DFT results

Crystal & Case & Theory & Remark & Binding energy of the reactant to the surface (negative if bound) [eV] & Final-state energy with the by-product desorbed, referenced to the isolated reactants (best site found) [eV] \\
\hline
α-cristobalite SiO2(101) with a single-silanol density of 4.9 nm⁻² & reaction O-H* + SiH2(NMe2)2 → O-SiH2(NMe2)* + HNMe2 (first ligand exchange), calculated in a cell of 1.63 square nanometers & RPBE//r2SCAN+rVV10 & not checked against measurements & 0.06 & -0.62 \\